Task: estimate the LAK + Landauer transport result for Ru substituting for Al at the Σ3 (111)[1-10] symmetric tilt grain boundary in CsCl-type NiAl (segregant areal density 1.76 nm^-2) (remark: the same calculation in r2SCAN missed its lab check on pure metals' clean boundaries; may not be converged).
Answer: segregation-induced change in GB specific resistance 0.317 fΩ m², ASR (area-specific resistance) 1.04 fΩ m², average probability of electron reflection 52.7 % and Landauer G/A 0.5092 ×10¹⁵ S/m²